Calculated properties

Within DD-r²SCAN, Sc on Si's site next to interstitial C in 4H-SiC in P63mc (on the quasi-cubic site of Si, net spin 0 μB at charge +1 and 1 μB at charge 0) (remark: such values missed their lab check) is found to have a vertical photoluminescence energy for electron capture at charge +1 of 1.12 eV, a vertical photoionisation energy for electron release from charge state 0 of 2.57 eV, a vertical emission energy for radiative hole capture at charge state 0 of 0.93 eV and an E_abs for hole photoemission to the valence band from q = +1 (vertical) of 2.39 eV. Within LAK on r²SCAN geometries, an H atom (neighbours In at 1.90 Å (which has 5 O), In at 2.06 Å (5 O); nearest O at 2.60 and 2.72 Å) at an O vacancy holding one H (charge 0; as H on metal; the missing O was bonded to 1 In and 2 Zn; nearest metals Zn at 1.9 Å, In at 2.2 Å, Zn at 2.2 Å, In at 2.8 Å and Zn at 3.1 Å) in non-crystalline In–Ga–Zn oxide with [In]:[Ga]:[Zn] = 2:1:3 (remark: a learned potential made the glass; it may ionize in a larger cell; this form is never the stable one in HSE06) is found to have a s-projected atomic spin population (PAW sphere) of 0.021 electrons. An In atom (bonded to 5 O; 3.93 Å from the defect) at an O vacancy holding one H (charge -1; as H on metal; the missing O was bonded to 3 In and 1 Zn; nearest metals In at 2.0 Å, In at 2.0 Å, Zn at 2.3 Å, In at 2.5 Å and In at 3.7 Å) in non-crystalline In–Ga–Zn oxide with [In]:[Ga]:[Zn] = 5:1:3 was studied in LAK on r²SCAN geometries (remark: such values missed their lab check, which had only other elements; a learned potential made the glass; it may ionize in a larger cell; metals trap two of the electrons, and in HSE06 such forms are almost never as stable as charge +1), where its C_Q(¹¹⁵In) equals 252 MHz. Within DD-r²SCAN, Ca on Ga's site next to interstitial Li in beta-Ga2O3 in C2/m (in its lowest form at each charge) (remark: not checked against measurements) is found to have a charge-state transition level (1+/0) referenced to the VBM of 1.26 eV, a rate of change with pressure of ET − EV for the (+1/0) level of -6 meV/GPa and a d(EC − ET)/dp, +1/0 level of 51 meV/GPa. An In atom (bonded to 5 O at 2.03 to 2.23 Å) in amorphous In-Zn oxide (In:Zn = 2:1) (defect-free, quenched sample 5) was studied in r²SCAN with semicore states (remark: such values missed their lab check, which had only other elements; a learned potential made the glass), where its C_Q(¹¹⁵In) equals -239 MHz. A Ge atom (bonded to 3 Ge at 2.46 to 2.51 Å; 0.0 Å from the defect's centre; 2.0 Å into the Ge from the interface) at a Ge dangling bond (backed by three Ge) (charge -1; 2.0 Å into the Ge from the interface) in a stack of GeO2 on Ge(001) (model 2) was studied in r²SCAN ΔSCF on HSE06 geometries (remark: atoms' shifts narrowly missed their lab check; one small model of the interface), where its Ge 2p binding energy shift with respect to the average in the interior of defect-free germanium equals -1.13 eV. Within LAK on r²SCAN geometries, an O atom (bonded to 1 Ga and 2 Zn; 3.79 Å from the defect) at an O vacancy holding two H (charge 0; as two H on metals; the missing O was bonded to 2 Ga and 1 Zn; nearest metals Zn at 1.7 Å, Ga at 2.3 Å, Ga at 2.3 Å, Zn at 3.4 Å and Ga at 3.4 Å) in amorphous GaZnO_x (Ga/Zn = 1/2) (remark: such values missed their lab check; a learned potential made the glass) is found to have a C_Q (e²qQ/h) of ¹⁷O of 3.98 MHz. The reaction Si-O + CH3OH → Si-OCH3 + H-O of one molecule with one Si-O bond in p-OSG (SiCOH) with 2 CH3 per 3 Si (cell composition Si27C18O45H54) (at one 1.63 Å bond picked for a low product, with the attacked Si bonded to 3 O and 1 C, and the leaving O to 2 Si at an angle of 138° to the bond, at the transition state) was studied in r²SCAN+rVV10 (remark: the glass is a bond-switching model; the highest of 2 saddles; a higher saddle may lie on the way), where its imaginary wavenumber ν̃‡ with the spectator glass atoms fixed equals 229 1/cm, its internuclear distance r between the attacked silicon and the leaving oxygen equals 1.84 Å, its separation between the Si under attack and the incoming molecule's O equals 1.83 Å, its O(molecule)–H(transferred) distance equals 1.41 Å and its distance of the transferred hydrogen atom from the leaving oxygen atom equals 1.07 Å. A self-supporting film (orientation (110), thickness 0.64 nm) of cubic OsAl in No. 221 (3 atomic layers) was studied in PBEsol on rescaled r²SCAN geometries (remark: this method missed its lab check on elements' work functions), where its work function equals 4.95 eV. the product complex of the gas-phase abstraction VOCl3 + CH3 → VOCl2 + CH3Cl (doublet) was studied in r²SCAN-D4//ωB97X-D3(BJ) (remark: not checked against measurements), where its enthalpy minus the summed enthalpies of the isolated reactants, all at 298 K equals -63.2 kJ mol⁻¹. Within r²SCAN+rVV10, the etch step *LaBr2 + HBr(g) → *LaBr2-Br + H (on 1 O), where Br is shared with La (HBr splitting its H-Br bond; once the site has reacted with 2 HBr) on clean La2O3(0001) (hexagonal polymorph) (1.20 nm² cell) is found to have a product La-Br bond length (new bond) of 3.11 Å. Within transition-state theory on HSE06-D3(BJ)//r²SCAN+rVV10, the reaction O-ZrI3* + H2O → O-ZrI2(OH)* + HI (co-reactant's ligand exchange; following O-H* + ZrI4 → O-ZrI3* + HI; the grafted Zr is bonded to one O and one OH of the surface) on α-cristobalite SiO2(101) at a hydroxyl coverage of 4.9 nm⁻² (one OH per silanol Si) (1.63 nm² cell) (remark: r2SCAN+rVV10 missed its lab check on barriers) is found to have a log10 reaction rate (s⁻¹ per free site, from the gas, 1 Torr, 300 °C) of 1.6, a log10 reaction rate (s⁻¹ per free site, from the gas, 1 Torr, 400 °C) of 1.7, a base-10 logarithm of the forward reaction rate constant (s⁻¹) from the adsorbed complex at 100 °C of -1.6, a base-10 logarithm of the forward reaction rate constant (s⁻¹) from the adsorbed complex at 200 °C of 1.4, a base-10 logarithm of the forward reaction rate constant (s⁻¹) from the adsorbed complex at 300 °C of 3.3 and a base-10 logarithm of the forward reaction rate constant (s⁻¹) from the adsorbed complex at 400 °C of 4.7. Within r2SCAN, the (110) surface plane of cubic ScN in No. 225 (15.9 Å slab, relaxed in the 1×1 cell, cut between atomic planes 1.59 Å apart, with Sc and N outermost on both sides, for the N atom 1.38 Å below the outermost atom) is found to have an outward relaxation relative to the bulk-terminated position of 0.11 Å, an in-plane displacement from the bulk position of 0.00 Å, a QTAIM atomic charge of -1.84 e and a minimum N-Sc distance of 2.1 Å. A surface O atom (bonded to H and Zn, and to Zr of the adsorbate; donating an H bond to O; 0.6 Å above the adsorbate-free surface's top heavy atom) beside the adsorbed product of the step O-H* + ZrCp(NMe2)3 → O-Zr(C5H5)(NMe2)2* + HNMe2 on hydroxylated wurtzite ZnO(0001), with 5.6 bridging OH per nm² (coverage 0.92 per nm²) was studied in r²SCAN on r²SCAN+rVV10 geometries (remark: the slab has an unscreened polarization field; the product may have lower forms), where its Q_Bader of O (ground state) equals -1.35 e and its final-state Bader charge of O, including the core-hole charge equals -0.83 e. Within PBE0-D3(BJ)//ωB97X-D3(BJ), Ni(CH2CHCH2)2 + GeH4 → NiH(CH2CHCH2) + GeH3CH2CHCH2 (gas-phase ligand exchange) (remark: not checked against measurements) is found to have a ΔrH(298 K) of 153.6 kJ mol⁻¹. Within PBEsol, the band of the torsion of CH3 bonded to C (mixed with the skeletal bend at N bonded to two C and Hf; skeletal bend at Hf bonded to three N and O; one mode per cell) at the reacting site after the step O-H* + Hf(NEtMe)4 → O-Hf(NEtMe)3* + HNEtMe on (2×1)-reconstructed Ge(100) surface with each dimer capped by one OH and one H and all OH on the same side of the row (1.3 nm² cell) (remark: not checked against measurements; the product may have lower forms; rough, from few k-points) is found to have an in-plane IR intensity per cell (x + y) of 38 km/mol. An O atom (bonded to 1 Ga and 2 Zn; 3.06 Å from the defect) at interstitial H (charge -1; as a hydroxyl; nearest metals Ga at 2.3 Å, Zn at 2.4 Å, In at 2.9 Å, Zn at 3.1 Å and In at 3.3 Å) in amorphous In-Ga-Zn oxide (In:Ga:Zn = 2:1:2) was studied in LAK on r²SCAN geometries (remark: such values missed their lab check; a learned potential made the glass; the structure isn't a minimum in HSE06; metals trap two of the electrons, and in HSE06 such forms are almost never as stable as charge +1; includes a lasting rearrangement of the glass), where its C_Q (e²qQ/h) of ¹⁷O equals 3.70 MHz. The Nb–Mg complex (NbHf–MgHf) in m-HfO2 (charge -2, spin 1/2, about C1 symmetry) was studied in DD-PBE0 on HSE06 geometries, where its total spin population on the Hf atoms equals 0.04 electrons, its total spin population on the Mg atoms equals 0.00 electrons, its total spin population on the Nb atoms equals 0.77 electrons and its total spin population on the O atoms equals 0.19 electrons. Within RPBE on rescaled r²SCAN geometries, the Cl-Cl pair (Cl off-centre on a vacant Ru site) in Ru in P63/mmc (96-site supercell) (remark: not checked against measurements; may include binding to the vacancy beside Cl; the two sharing one site, which wasn't tried, may be lower; only an order of magnitude, with no vibrational entropy) is found to have an equilibrium log₁₀[c_pair/(c1 c2)] in dilute solution at 100 °C (c1 and c2 for unpaired atoms, all concentrations per host atom) of 14.5 and an equilibrium log₁₀[c_pair/(c1 c2)] in dilute solution at 400 °C (c1 and c2 for unpaired atoms, all concentrations per host atom) of 8.2. the reaction Hf(HN(CH3)2)(N(CH3)2)2Cp(NH)* → Hf(N(CH3)2)2Cp(NH)* + HN(CH3)2* on Hf/N-terminated HfN(100) was studied in optB88-vdW//rev-vdW-DF2 (remark: the same calculation in rev-vdW-DF2 missed its lab check; the barrier may be far too high, as the path may not begin at the reactant's lowest pose; no saddle, as the path falls straight to the products), where its Ea along the proposed path (from the adsorbed reactant) equals 0.78 eV. Within r2SCAN, Si-site Nb (NbSi) in zircon-type HfSiO4 is found to have a nearest-neighbour Nb–O distance, charge state -4 of 1.98 Å, a displacement of Nb from the lattice site in charge state -4 of 0.46 Å, a nearest-neighbour Nb–O distance, charge state -5 of 2.02 Å and a displacement of Nb from the lattice site in charge state -5 of 0.52 Å. Within r2SCAN, the Ge–Ge complex (GeZr–GeZr) in baddeleyite (ZrO2) (charge 0) is found to have a Zr Bader charge (one atom, 2.8 Å from the defect center) of 2.67 e, an O Bader charge (one atom, 2.9 Å from the defect center) of -1.33 e, an O Bader charge (one atom, 3.0 Å from the defect center) of -1.32 e, an O Bader charge (one atom, 3.4 Å from the defect center) of -1.29 e, an O Bader charge (one atom, 3.7 Å from the defect center) of -1.34 e and an average Bader charge of 2 O atoms 3.8 Å from the defect center of -1.31 e. polar orthorhombic (Pca21) Hf0.5Zr0.5O2 with Y on 6.25% of the cation sites and Cl on 3.12% of the anion sites (stress-free, one quasi-random Hf15Zr15Y2O62Cl2 cell) was studied in PBEsol (remark: not checked against measurements), where its Hill bulk modulus, BH equals 195 GPa and its GH equals 100 GPa. the elementary step Si3H8* → SiH3SiH2SiH2* + H* on the Cp-precovered (4.0 per nm²) Si-terminated CoSi2(111) surface (1.49 nm² cell) was studied in harmonic transition-state theory on rev-vdW-DF2 (remark: this method missed its lab check on clean surfaces' barriers; the layer has a lower arrangement that the search missed), where its log10 of the forward rate constant in s⁻¹ at 200 °C equals -0.7, its log10 of the forward rate constant in s⁻¹ at 300 °C equals 1.5, its log10 of the forward rate constant in s⁻¹ at 400 °C equals 3.1 and its base-10 logarithm of the reaction probability per incident gas molecule at 300 °C, if not blocked by the layer equals -10.2.